4H-SiC (P6$_{3}$mc), C antisite on the Si site next to substitutional P on the Si site, 4H polytype, charge 0, spin 1/2, on the quasi-cubic site of Si and the quasi-cubic site of Si, about C1 symmetry, nucleus: C with 1 P at 1.71 Å and 2 Si at 1.82 to 1.83 Å, 2.64 Å from the atom with the most spin / HSE06 hybrid DFT (remark: this charge is never the stable one) / ¹³C hyperfine tensor eigenvalue with the smallest absolute value: 38.5 MHz / intermediate-magnitude principal value of the ¹³C hyperfine tensor: 38.7 MHz / A(¹³C) principal value (largest in magnitude): 49.1 MHz / core-polarization contribution to the ¹³C isotropic hyperfine coupling constant: -2.53 MHz